Simulation summary

Task: estimate the DFT (LDA) result for a neutral Te vacancy defect (site 1 of 4) in trigonal Cd₆SSeTe₄ (space group P3m1, No. 156) (relative to the pure elements, supercell of 36 atoms) (remark: doubtful: it includes the strain energy of another functional's geometry).
Answer: formation energy 2.9 eV

Task: estimate the DFT-r2SCAN result for a neutral Zr antisite on the Pt site in cubic ZrPtPdIn (space group F-43m, No. 216) (32 atoms/cell).
Answer: mean outward shift of the defect site's first shell of neighbours 0.128 Å and largest shift of a host atom 0.363 Å

Task: estimate the DFT-r2SCAN result for monoclinic Ni₂Al₉ (space group P2₁/c, No. 14).
Answer: density of states within about 0.4 eV of the Fermi level 0.314 states/eV per atom

Q: What does DFT-HSE06 give for rhombohedral Sr₂P (11-20) (space group R-3m, No. 166) (6.7 Å thin film)?
A: The work function is 2.4 eV.

Q: What does DFT-PBEsol give for Ru2Ni6Si3Ge (space group Pm)?
A: The formation energy is -0.5 eV/atom.

Task: estimate the DFT-PBEsol result for rhombohedral Zn₇S₄Se₃ (space group R3m, No. 160).
Answer: shear modulus (Hill average) 31.54 GPa, Young's modulus (Hill average) 82.57 GPa, elastic constant C11 116.9 GPa and elastic constant C12 54.54 GPa

Q: What does HISS give for the (100) surface of Cs3AuGe4 (space group Pmmn) (14.2 Å film)?
A: The electron affinity is 1.8 eV.

Q: What does r2SCANh give for Sn substituting for Si (site 2 of 5) in Ge9Si5 (space group Cm) (1 in 15)?
A: The theoretical widest gap near the Fermi level is 1.146 eV and the theoretical gap between filled and empty levels is 1.146 eV.

Q: What does MACE-MPA-0 (machine-learned potential) give for rhombohedral La₄Hf₂TiO₁₂ (space group R-3, No. 148)?
A: The elastic constant C44 is 76.82 GPa, the highest zone-centre vibration of the computed cell is 701.6 cm⁻¹, the energy of mixing from La4Ti3O12 and La4Hf3O12 in the R-3 structure is 13.21 meV/atom, the Poisson's ratio (Hill average) is 0.294, the longitudinal speed of sound in a polycrystal is 5.775 km/s and the transverse speed of sound in a polycrystal is 3.121 km/s.

Task: estimate the PBEsol+DMFT result for tetragonal ScZrRuCo (110) (space group P4mm, No. 99) (6.7 Å thin film).
Answer: largest lasting moment of a d shell in the paramagnet 0.308 μB, largest instantaneous moment of a d shell 1.463 μB and mass enhancement of the quasiparticles 1.235

Task: estimate the r2SCAN+SOC result for monoclinic Lu₅Ir₂ (space group C2/c, No. 15) (remark: doubtful: it includes the strain energy of another functional's geometry).
Answer: formation energy -0.8 eV/atom

Task: estimate the DFT-PBEsol result for tetragonal CdSn₃Se₄ (space group P4/mmm, No. 123) (remark: without LO-TO splitting).
Answer: highest zone-center phonon 147 cm-1

Q: What does TM give for trigonal Sr₂Ni₃ (10-10) (space group P-3m1, No. 164) (7.0 Å thin film) (remark: doubtful: it includes the strain energy of another functional's geometry)?
A: The surface energy is 1.3 J/m2.

Task: estimate the DFT-PBEsol result for tetragonal BaMn₂PAs (100) (space group I4mm, No. 107) (3.8 Å thin film).
Answer: surface energy 1.3 J/m2

Q: What does DFT-HSE06 give for Ge replacing Ga (site 2 of 5) in trigonal Ga₅AlAsSb₅ (space group P3m1, No. 156) (1 of 15 replaced)?
A: The theoretical gap between filled and empty levels is 0.000 eV.

Q: What does DFT-PBEsol give for Ge replacing Al (next to 4 Rh and 4 Ru) in orthorhombic Ru₂Rh₃CoAl₆ (space group Fmmm, No. 69) (1 of 12 replaced) (remark: doubtful: the average over energy may be far from the value at the Fermi level itself, and can even change the other way)?
A: The density of states within about 0.4 eV of the Fermi level is 0.257 states/eV per atom.

Task: estimate the r2SCAN+D3(BJ) result for a 2D form of trigonal PtSSe (space group P-3m1, No. 164) (number of layers: 2).
Answer: mean distance to the nearest neighbour 2.439 Å, height between the outermost atoms 8.120 Å and mean spacing of the layers 5.599 Å

Q: What does MACE-MPA-0 (machine-learned potential) give for a neutral I vacancy defect (site 1 of 2) in a sheet of TaOI₂ (relative to the pure elements, supercell of 32 atoms)?
A: The formation energy is 1.6 eV.

Q: What does r2SCAN+SOC give for tetragonal PtCuGa₄ (101) (space group P4/mmm, No. 123) (13.5 Å thin film)?
A: The work function is 4.4 eV.

Task: estimate the DFT (LDA) result for the (100) surface of Be2SnSiP4 (space group I-4) (10.5 Å film).
Answer: ionization potential 5.0 eV

Q: What does rev-vdW-DF2 give for a neutral H vacancy defect in hexagonal LaHBr₂ (space group P6₃/mmc, No. 194) (32 atoms/cell)?
A: The theoretical widest gap near the Fermi level is 2.575 eV and the theoretical gap between filled and empty levels is 0.624 eV.

Q: What does r2SCAN+rVV10 give for cubic Ta₆InSn (space group Pm-3, No. 200) (remark: doubtful: it includes the strain energy of another functional's geometry)?
A: The formation energy is 0.0 eV/atom.

Task: estimate the PET-OMat-S (machine-learned potential) result for rhombohedral SnGe₃ (space group R-3, No. 148).
Answer: volume 24 Å³/atom

Q: What does DFT (LDA) give for orthorhombic NbW₃C₄ (space group Fmm2, No. 42)?
A: The density of states within about 0.4 eV of the Fermi level is 0.385 states/eV per atom.

Task: estimate the DFT-PBEsol result for Ga replacing Cu in delafossite LaCuO₂ (1 of 8 replaced).
Answer: theoretical widest gap near the Fermi level 1.094 eV and theoretical gap between filled and empty levels 1.094 eV

Q: What does DFT-HSE06 give for Te replacing Se in zinc-blende ZnSe (1 of 16 replaced) (remark: doubtful: it includes the strain energy of another functional's geometry)?
A: The substitution energy is 0.7 eV.

Q: What does DFT-HSE06 give for orthorhombic Rb₂TlBr₃ (010) (space group Immm, No. 71) (10.1 Å thin film)?
A: The ionization potential is 6.1 eV.

Task: estimate the DFT-r2SCAN result for rhombohedral V₃Mo₃Sb₂ (10-10) (space group R32, No. 155) (10.1 Å thin film).
Answer: mean distance to the nearest neighbour 2.492 Å, distance between the film's outermost nuclei 8.661 Å and shortest distance between two atoms 2.293 Å

Q: What does DFT-r2SCAN give for the (11-20) surface of BaPbF6 (space group R-3) (11.1 Å film)?
A: The electron affinity is 5.8 eV.

Q: What does r2SCAN+D4 give for monoclinic BaAgInP₂ (100) (space group C2/m, No. 12) (12.9 Å thin film)?
A: The surface energy is 0.5 J/m2.

Q: What does r2SCAN+D3(BJ)-ATM give for the (11-20) surface of V3PO7 (space group R3m) (12.0 Å film) (remark: doubtful: it includes the strain energy of another functional's geometry)?
A: The surface energy is 1.7 J/m2.

Task: estimate the DFT-PBEsol result for tetragonal Sc₂Ni₂In (100) (space group P4/mbm, No. 127) (10.6 Å thin film) (remark: doubtful).
Answer: density of states within about 0.2 eV of the Fermi level 0.645 states/eV per atom